## bare CoSi2(111) slab with a Si-Co-Si top trilayer, reaction SiMe3(NMe2) → SiMe3* + NMe2* (SiMe3(NMe2) = (dimethylamino)trimethylsilane), 1.10 nm² cell, gas at 10 Pa
transition-state theory on r²SCAN+rVV10 results
remark: this method missed its lab check on sticking probabilities; with estimated vibrations
log10 of the prefactor of the reaction from the adsorbed state in s⁻¹ (250 °C): 14.9
log10 of the rate constant of the reaction from the adsorbed state in s⁻¹ (250 °C): 3.3

## TiN(001)/a-SiO2/TiN(001) (+1.7 O/nm²), N atom (bonded to 1 Si at 1.71 Å and 5 Ti at 2.19 to 2.68 Å; 0.5 Å outside the electrode's outer plane) in a stack
r²SCAN ΔSCF results
remark: atoms' shifts narrowly missed their lab check; one small model of the interface
core-level N 1s binding energy (from the Fermi level, calibrated to one measured line): 397.33 eV
core-level N 1s binding-energy shift (relative to the mean line inside the electrode): 0.11 eV

## hafnon (HfSiO4), P_{Si}, charge 0, spin 1/2, about C2 symmetry, nucleus: P with 4 O at 1.60 to 1.68 Å, part of the defect and with the most spin
HSE06 hybrid DFT results
remark: this charge is never the stable one; the isotropic part lacks core polarization
isotropic ³¹P hyperfine coupling a: 2959 MHz
axial ³¹P hyperfine coupling b (A∥ = a + 2b): 130 MHz

## the aqueous equilibrium [Zn(H3SiO4)(H2O)5]⁺ ⇌ [Zn(H3SiO4)(OH)(H2O)4] + H⁺, ligand, in any protonation state: silicate
r²SCAN-D4/SMD//B3LYP-D4 with 12 explicit outer waters results
remark: the same calculation in ωB97M-V/SMD missed its lab check; the method's mean absolute error on like measurements is 2.6 log units
pKa at 25 °C: 6.4

## Br⁻ production by DEA to gas-phase CCl2Br with CCl2 as the neutral fragment
PBE0-D3(BJ)//ωB97X-D3(BJ) results
remark: not checked against measurements
thermochemical threshold energy at 0 K: -0.80 eV

## a-SiO2 (4.1 OH/nm²), bis(ethylcyclopentadienyl)ruthenium adsorbed on a full inhibitor layer of 1,2,4-triazole (bound by triazole + OH* → C2H2N3* + H2O; 3.4 per nm²), 1.45 nm² cell
transition-state theory on rev-vdW-DF2//r²SCAN+rVV10 results
remark: not checked against measurements; one patch of a glass that a learned potential made; the slab has a lower form; with estimated vibrations
Arrhenius activation energy of molecular desorption (250 °C): 0.60 eV
log10 of the rate constant of molecular desorption in s⁻¹ (150 °C): 11.1
log10 of the rate constant of molecular desorption in s⁻¹ (250 °C): 12.5

## Ta2C (P-3m1), vacancy-assisted Co migration, on Ta's site, paired with a vacancy of Ta
PBEsol on r²SCAN geometries results
remark: the same calculation in r2SCAN missed its lab check
activation energy of diffusion at a fixed vacancy concentration: 2.27 eV

## the gas-phase abstraction Ga(CH3)3 + CH3 → Ga(CH2)(CH3)2 + CH4
ωB97X-D3(BJ) results
reaction entropy at 298 K and 1 bar: -2.0 J/(mol K)
zero-point contribution to the reaction enthalpy: 6.7 kJ/mol